Computed values

## Si(100)-(2×1):F with F–Si–Si–F dimers, surface Si atom (bonded to F and 2 Si, and to C of the adsorbate; 1.4 Å below the adsorbate-free surface's top heavy atom) beside reacted acetic acid (inserted into a surface Si-Si bond), at a coverage of 0.85/nm²
r2SCAN ΔSCF on r2SCAN+rVV10 geometries results
remark: other products may be lower
Si 2p3/2 BE (vs. E_vac of the adsorbate-free surface, one-point calibration to experiment): 106.88 eV
Si 2p3/2 CLS relative to the substrate component: 1.34 eV
ΔBE_initial(Si 2p3/2) vs. substrate peak: 0.70 eV
final-state component of the Si 2p3/2 CLS (referenced to the substrate line): 0.64 eV

## dried non-crystalline SiO2 with strained, surface-exposed Si and free OH at an areal density of 1.4 nm⁻², surface Si atom (bonded to 3 O, and to O of the adsorbate; 1.0 Å below the adsorbate-free surface's top heavy atom) beside reacted benzaldehyde (inserted into a surface Si-O bond), at a coverage of 0.69/nm²
PBEsol ΔSCF on r2SCAN+rVV10 geometries results
remark: its lab check passed, but had no case like this; one small patch, and a learned potential made the glass; the surface is metastable, as it has a lower form; other products may be lower
Si 2p3/2 BE (vs. E_vac of the adsorbate-free surface, one-point calibration to experiment): 108.48 eV
Si 2p3/2 CLS relative to the substrate component: -0.09 eV